Simulation summary

Within r2SCAN, V₃GeSi₅ [I4mm, No. 107] is found to have a density of 5.240 g cm⁻³, a mean nearest-neighbor separation of 2.552 Å, a lattice parameter a of 3.144 Å, a cell parameter along the c axis of 23.46 Å and an average V-site bond length (10 nearest neighbors) of 2.579 Å.